- amorphous gallium zinc oxide with an atomic Ga:Zn ratio of 2:1, Ga atom (bonded to 5 O at 1.91 to 1.97 Å), pristine, quenched model 4: r2SCAN with semicore states (remark: such values missed their lab check; a learned potential made the glass; the sign means little, as η is near 1) quadrupole coupling C_Q of ⁷¹Ga -13.7 MHz
- amorphous In-Ga-Zn oxide (In:Ga:Zn = 1:4:1), Ga atom (bonded to 5 O; 3.37 Å from the defect) at an O vacancy holding one H (charge -1; as H on metal; the missing O was bonded to 1 In and 2 Ga; nearest metals In at 1.8 Å, Ga at 1.8 Å, Ga at 2.4 Å, Ga at 3.2 Å and Ga at 3.3 Å): HSE06 on r2SCAN geometries (remark: such values missed their lab check; a learned potential made the glass; metals trap two of the electrons, and in HSE06 such forms are almost never as stable as charge +1; the sign means little, as η is near 1) quadrupole coupling C_Q of ⁷¹Ga 19.0 MHz
- amorphous In-Ga oxide (In:Ga = 1:5), Ga atom (bonded to 5 O; 3.46 Å from the defect) at an O vacancy (charge +2; the missing O was bonded to 3 Ga; nearest metals Ga at 1.4 Å, Ga at 2.2 Å, Ga at 2.4 Å, Ga at 3.4 Å and Ga at 3.5 Å): LAK on r2SCAN geometries (remark: such values missed their lab check; a learned potential made the glass; the structure isn't a minimum in HSE06; includes a lasting rearrangement of the glass) quadrupole coupling C_Q of ⁷¹Ga 21.3 MHz
- amorphous gallium zinc oxide with an atomic Ga:Zn ratio of 5:1, Ga atom (bonded to 4 O; 2.84 Å from the defect) at interstitial H (charge +1; as a hydroxyl; nearest metals Ga at 2.3 Å, Zn at 2.3 Å, Ga at 2.6 Å, Ga at 2.7 Å and Ga at 2.8 Å): HSE06 on r2SCAN geometries (remark: such values missed their lab check; a learned potential made the glass; includes a lasting rearrangement of the glass) quadrupole coupling C_Q of ⁷¹Ga 22.3 MHz